First-principles data

DFT-PBEsol gives a (112̄0)-oriented W₂MoN₃ surface (P6̄m2) (7.1 Å slab) an electron work function of 4.57 eV.
vdW-DF2 gives P substituting for O (next to 4 Sn) in a sheet of Sn3CuO4 (1 in 16) (remark: doubtful) an electron work function of 5.14 eV.
optB86b-vdW gives a (001)-oriented Rh₂Sn surface (Pnma) (16.0 Å slab) an electron work function of 4.75 eV.
DFT-r2SCAN predicts that a (110)-oriented LaYAl₂ surface (P4/mmm) (5.2 Å slab) has an electron work function of 2.85 eV.